Calculated properties

## silver niobate (P21/c, no. 14)
PBEsol results
electron effective mass: 0.60 m_0

## AgPbI3 (Cmc21)
LDA results
electron effective mass: 0.48 m_0

## AgNi2GaF8 (Cmmm, no. 65)
HISS results
electron effective mass: 0.50 m_0

## SrPbHf2O6 (Cm, no. 8)
MGGAC results
electron effective mass: 0.61 m_0

## ordered Sn0.5Ge0.5SeS (P1, no. 1)
TM results
remark: doubtful
electron effective mass: 0.69 m_0

## ordered Cs1.5Rb0.5TlCl5 (Pmm2, no. 25)
TASK results
electron effective mass: 1.08 m_0

## Li2MnTeO6 (C2)
r2SCAN results
remark: doubtful
electron effective mass: 1.20 m_0

## Cs2OsO4 (I-42m, no. 121)
PBEsol results
remark: doubtful: two programs disagree under PBEsol
electron effective mass: 2.99 m_0